Computed values

| compound | symmetry | method | remark | energy of mixing from TiCu2Al and TiNi2Al in the Fm-3m structure [meV/atom] |
|---|---|---|---|---|
| TiCuNiAl | #216 | r2SCAN | doubtful | -14.01 |